Computed values

Q: What does HSE06+SOC give for electrons in MgBeTe2 (space group Pmn21)?
A: The 900 K Seebeck coefficient when doped to 1e+18 carriers per cubic centimeter is -580 μV K⁻¹, the 900 K Seebeck coefficient when doped to 1e+19 carriers per cubic centimeter is -385 μV K⁻¹, the 900 K Seebeck coefficient when doped to 1e+20 carriers per cubic centimeter is -210 μV K⁻¹ and the 900 K Seebeck coefficient when doped to 1e+21 carriers per cubic centimeter is -82 μV K⁻¹.

Q: What does r2SCAN+SOC give for electrons in NbYBa<sub>2</sub>O<sub>6</sub> (space group I4/m, #87)?
A: The 900 K Seebeck coefficient when doped to 1e+18 carriers per cubic centimeter is -775 μV K⁻¹, the 900 K Seebeck coefficient when doped to 1e+19 carriers per cubic centimeter is -577 μV K⁻¹, the 900 K Seebeck coefficient when doped to 1e+20 carriers per cubic centimeter is -378 μV K⁻¹ and the 900 K Seebeck coefficient when doped to 1e+21 carriers per cubic centimeter is -183 μV K⁻¹.

Q: What does r2SCAN+SOC give for electrons in YScB<sub>2</sub>O<sub>6</sub> (space group R-3, #148)?
A: The 900 K Seebeck coefficient when doped to 1e+18 carriers per cubic centimeter is -795 μV K⁻¹, the 900 K Seebeck coefficient when doped to 1e+19 carriers per cubic centimeter is -596 μV K⁻¹, the 900 K Seebeck coefficient when doped to 1e+20 carriers per cubic centimeter is -398 μV K⁻¹ and the 900 K Seebeck coefficient when doped to 1e+21 carriers per cubic centimeter is -204 μV K⁻¹.

Task: estimate the HSE06+SOC result for electrons in GaBiO<sub>2</sub>S (space group P4mm, #99).
Answer: 900 K Seebeck coefficient when doped to 1e+18 carriers per cubic centimeter -509 μV K⁻¹, 900 K Seebeck coefficient when doped to 1e+19 carriers per cubic centimeter -314 μV K⁻¹ and 900 K Seebeck coefficient when doped to 1e+20 carriers per cubic centimeter -147 μV K⁻¹